According to GGA-PBE, the (111) surface of α′-Ag3In (space group Pm-3m) (slab thickness = 4.8 Å) has an E_vac − E_F of 4.2 eV.
At the r²SCAN level, the (110) surface of Al2CoCu (space group P4/mmm) (4.0 Å film) shows an E_vac − E_F of 4.7 eV.
At the r²SCAN level, the (10-10) surface of Lu4IrCuZn2 (space group R-3m) (slab thickness = 6.9 Å) shows an E_vac − E_F of 3.4 eV.
According to BLYP, Ga incorporated on the Cu sublattice in a sheet of SnCuO2 (dopant: Ga, 11.1%) (remark: doubtful) has an E_vac − E_F of 4.7 eV.